Computed values

ZrTi$_{2}$O$_{2}$ in Cmmm, (1 1 1) surface; r²SCAN; E$_{surf}$ 1.85 J m⁻²
Cd$_{3}$In$_{4}$Se$_{9}$ in C2, (2 0 -1) surface; r2SCAN+rVV10; E$_{surf}$ 0.53 J m⁻²
HgCdSe2 in I-42d, (100) surface; r2SCAN+rVV10; E$_{surf}$ 0.40 J m⁻²
CaY5Ni2N6 in P4mm, (001) surface; GGA-PBEsol; E$_{surf}$ 1.22 J m⁻²